{"formula": "SiHF/Ir(211)", "xc": "rev-vdW-DF2", "remark": "some starts fell apart, so it may be short-lived", "shortest Si–Ir bond length between adsorbate and surface [Å]": 2.38, "d_F–Si of the adsorbed species [Å]": 1.61, "d_Si–H of the adsorbed species [Å]": 1.49}
{"formula": "cyclo[C(CH2CH3)(Si)CHCHCHCH] adsorbed on Si-terminated IrSi(011) (axes b < a < c)", "xc": "rev-vdW-DF2", "shortest Si–Ir bond length between adsorbate and surface [Å]": 2.32, "shortest Si-Si bond length at the adsorbate/surface interface [Å]": 2.75, "shortest C–Si bond length between adsorbate and surface [Å]": 1.96, "d_max(C-C) within the adsorbate [Å]": 1.57, "d_C–Si of the adsorbed species [Å]": 1.98}